DFT results

Task: estimate the HSE06 on r2SCAN geometries result for an In atom (with a share of the trapped electrons; neighbours O at 2.15, 2.16, 2.19 and 2.20 Å; nearest metal Ga at 2.92 Å; 4.7 Å from the defect) at an O vacancy holding one H (charge -1; as H on metal; the missing O was bonded to 2 Ga and 1 Zn; nearest metals Ga at 1.9 Å, Zn at 2.5 Å, Ga at 2.9 Å, Ga at 3.1 Å and In at 3.6 Å) in amorphous InGaZnO4 (remark: such values missed their lab check, which had only other elements; a learned potential made the glass; metals trap two of the electrons, and in HSE06 such forms are almost never as stable as charge +1; includes a lasting rearrangement of the glass).
Answer: quadrupole coupling constant C_Q of ¹¹⁵In 189 MHz and EFG asymmetry parameter η 0.29